r²SCAN on HSE06 geometries run on β-Si3N4, phosphorus-for-silicon substitution complexed with the hydrogen interstitial, charge +1, spin 1/2, about C1 symmetry, nucleus: Si with 4 N at 1.73 to 1.74 Å, 2.66 Å from the atom with the most spin (remark: this charge is never the stable one) finished: integrated spin magnetization in the atom's Voronoi volume = -0.002 electrons